DFT results

The point defect Pd_Zr in monoclinic ZrO2 (charge +1, spin 1/2, about C1 symmetry, nucleus: Zr with 7 O at 2.04 to 2.30 Å, 4.78 Å from the atom with the most spin) was studied in PBEsol on HSE06 geometries (remark: hardly checked against measurements for such a metal; a lower, rearranged state exists; the isotropic part is numerically unsure by about 3 MHz; the isotropic part lacks core polarization), where its ⁹¹Zr isotropic hyperfine coupling constant equals 0.00 MHz.